compound & space group & case & functional & result \\
\hline
V5B2C & I4/mcm & Ti substituting for V (8-fold site), 10% Ti & DFT-r2SCAN & a-axis lattice constant 5.582 Å; length of lattice vector c 10.27 Å; mean dopant–neighbour distance over the 8 closest atoms 2.393 Å; atomic volume change ΔΩ/Ω$_0$ 1.814 % \\
Mg$_3$La$_4$Y & P4/mmm, No. 123 & (110) slab, t$_{film}$ = 13.6 Å & DFT-HSE06 & calculated E$_g$ 0.00 eV \\
InAl5As6 & C2 & (100) surface, 6.1 Å film & r²SCAN+D4 & valence band maximum below the vacuum level 5.65 eV \\
Pd$_8$CuSi$_2$ & Immm, No. 71 & (001) slab, t$_{film}$ = 5.7 Å & TASK & electronic DOS in a window of about ±0.2 eV centered on the Fermi energy 0.585 states/eV per atom \\
SrY$_2$Te$_4$ & Cmcm, No. 63 & Bi on the Te site ($\mathrm{Bi_{Te}}$) (next to 4 Y), 1 in every 16 substituted & EV93 & total spin magnetic moment of the cell 0.990 Bohr magnetons; maximum atom-resolved spin moment 0.314 Bohr magnetons \\
CsUHfTe$_5$ & Pmma, No. 51 & - & PBEsol+SOC & electronic DOS in a window of about ±0.4 eV centered on the Fermi energy 0.817 states/eV per atom; maximum atom-resolved spin moment 1.478 Bohr magnetons; maximum absolute local orbital moment 2.165 Bohr magnetons \\
Ti2Al & Pnma & (001) surface, 12.6 Å film & DFT-PBEsol & surface energy 2.05 J m-2 \\
ZrTi$_2$SnSe$_8$ & - & neutral Se monovacancy ($\mathrm{V_{Se}}$) (next to 1 Sn and 2 Ti) in a sheet, supercell size: 24 atoms & HSEsol & calculated largest energy gap near the Fermi level 0.972 eV; calculated energy of the lowest unoccupied state relative to the highest occupied state 0.972 eV \\